CaCdCu₄O₆ (Pmm2, orthorhombic) by r2SCAN → mean separation ⟨d⟩ between cadmium and its 6 closest neighbors 2.350 Å
Mg₂CdHgTe₄ (Pm, monoclinic) by HSE06 → mean separation ⟨d⟩ between cadmium and its 6 closest neighbors 3.022 Å, mean separation ⟨d⟩ between mercury and its 6 closest neighbors 3.004 Å